Calculated properties

When p-type transport in BaCu₂F₈ in C2 is calculated with HSE06 with spin–orbit coupling (remark: The holes are so heavy that they may hop rather than move in bands, which the calculation assumes), the Seebeck coefficient at 300 K (doping 1e+18 per cm³) is 729 μV/K, the Seebeck coefficient at 300 K (doping 1e+19 per cm³) is 530 μV/K, the Seebeck coefficient at 300 K (doping 1e+20 per cm³) is 333 μV/K and the Seebeck coefficient at 300 K (doping 1e+21 per cm³) is 147 μV/K.